Computed values

Task: estimate the TASK on r2SCAN+rVV10 geometries result for 2H-MoS2 (P63/mmc) with V on 3.12% of the Mo sites (5.8×10²⁰ cm⁻³) (bulk layered crystal, periodic array of neutral dopants, at the undoped r2SCAN+rVV10 lattice, no spin-orbit coupling) (remark: the same calculation in HSE06 missed its lab check).
Answer: hole optical mass from rigid-band filling of the pure host to the same carrier concentration 0.811 m_e and bare plasma frequency ω_p of the pristine host under rigid-band p-type doping to the same carrier density 0.990 eV

Q: What does LAK on r2SCAN+rVV10 geometries give for 2H-WS2 (P63/mmc) with I on 6.25% of the S sites (2.3×10²¹ cm⁻³) (bulk layered crystal, periodic array of neutral dopants, at the undoped r2SCAN+rVV10 lattice, no spin-orbit coupling) (remark: the same calculation in HSE06 missed its lab check; the sampled k-points may miss some valleys)?
A: The optical effective mass m*_opt of the dopant-free host with as many extra electrons and a uniform neutralizing background is 0.643 m_e and the unscreened ω_p of the jellium-compensated pristine host at equal electron concentration is 2.22 eV.

Q: What does TASK on r2SCAN geometries give for bulk AlP (F-43m) in which 3.12% of the aluminum sites are occupied by zinc (impurity density 7.6×10²⁰ cm⁻³) (periodic array of neutral dopants, at the undoped r2SCAN lattice, no spin-orbit coupling) (remark: the same calculation in HSE06 missed its lab check)?
A: The hole optical mass from rigid-band filling of the pure host to the same carrier concentration is 0.631 m_e and the bare plasma frequency ω_p of the pristine host under rigid-band p-type doping to the same carrier density is 1.29 eV.

Task: estimate the LAK on r2SCAN+rVV10 geometries result for 2H-WSe2 (P63/mmc) with Br on 1% of the Se sites (3.2×10²⁰ cm⁻³) (bulk layered crystal, periodic array of neutral dopants, at the undoped r2SCAN+rVV10 lattice, no spin-orbit coupling) (remark: the same calculation in HSE06 missed its lab check).
Answer: electron optical mass (pristine host, rigid-band model, same carrier concentration) 0.542 m_e and unscreened plasmon energy of the undoped host at matched electron density in the rigid-band approximation (RBA) 0.906 eV

Task: estimate the r2SCAN on r2SCAN+rVV10 geometries result for 2H-WSe2 (P63/mmc) with P on 2.08% of the Se sites (6.7×10²⁰ cm⁻³) (bulk layered crystal, periodic array of neutral dopants, at the undoped r2SCAN+rVV10 lattice, no spin-orbit coupling) (remark: the same calculation in HSE06 missed its lab check).
Answer: hole optical mass from rigid-band filling of the pure host to the same carrier concentration 0.858 m_e and bare plasma frequency ω_p of the pristine host under rigid-band p-type doping to the same carrier density 1.04 eV

Task: estimate the r2SCAN result for bulk GaP (F-43m) in which 1.56% of the gallium sites are occupied by zinc (impurity density 3.9×10²⁰ cm⁻³) (periodic array of neutral dopants, at the undoped r2SCAN lattice, no spin-orbit coupling) (remark: the same calculation in HSE06 missed its lab check).
Answer: hole optical mass from rigid-band filling of the pure host to the same carrier concentration 0.440 m_e and bare plasma frequency ω_p of the pristine host under rigid-band p-type doping to the same carrier density 1.10 eV

Q: What does r2SCAN give for Be-doped Si₃Ge (P-4m2, 6.25% of Ge sites substituted, 7.5×10²⁰ cm⁻³) (ordered alloy, periodic array of neutral dopants, at the undoped r2SCAN lattice, no spin-orbit coupling) (remark: the same calculation in HSE06 missed its lab check)?
A: The hole optical mass from rigid-band filling of the pure host to the same carrier concentration is 0.373 m_e and the bare plasma frequency ω_p of the pristine host under rigid-band p-type doping to the same carrier density is 2.36 eV.

Task: estimate the HSE06 on r2SCAN geometries result for bulk AlP (F-43m) in which 3.12% of the phosphorus sites are occupied by carbon (impurity density 7.6×10²⁰ cm⁻³) (periodic array of neutral dopants, at the undoped r2SCAN lattice, no spin-orbit coupling) (remark: this method missed its lab check).
Answer: hole optical mass from rigid-band filling of the pure host to the same carrier concentration 0.616 m_e and bare plasma frequency ω_p of the pristine host under rigid-band p-type doping to the same carrier density 1.30 eV

Task: estimate the TASK on r2SCAN+rVV10 geometries result for HfS2 (P-3m1) with N on 1.04% of the S sites (3.1×10²⁰ cm⁻³) (bulk layered crystal, periodic array of neutral dopants, at the undoped r2SCAN+rVV10 lattice, no spin-orbit coupling) (remark: the same calculation in HSE06 missed its lab check).
Answer: hole optical mass from rigid-band filling of the pure host to the same carrier concentration 0.900 m_e and bare plasma frequency ω_p of the pristine host under rigid-band p-type doping to the same carrier density 0.690 eV